Within r²SCAN on HSE06 geometries, antisite N on the O sublattice complexed with a B-on-Si substitution in sinoite (disilicon dinitride oxide) (charge +1, spin 1/2, about C1 symmetry, nucleus: N with 3 Si at 1.66 to 1.75 Å, 2.99 Å from the atom with the most spin) is found to have an e²Qq/h (¹⁴N) of -2.02 MHz and a Voronoi atomic spin population ρ of 0.017 electrons.
Interstitial Cl in orthorhombic molybdenum mononitride (MoN) [Pnma, no. 62] (Cl_N plus the kicked-out N atom, p_Cl2 = 1 bar, competing compounds not considered) was studied in r2SCAN (remark: not checked against measurements; the defect's cell may have distorted, which slightly raises its energy; the small cell strains the interstitial, raising its energy), where its log10 of the equilibrium concentration of dissolved Cl in atoms per host atom at 100 °C equals -83.2, its log10 of the equilibrium concentration of dissolved Cl in atoms per host atom at 400 °C equals -48.3 and its log10 of the equilibrium concentration of dissolved Cl in atoms per host atom at 800 °C equals -32.1.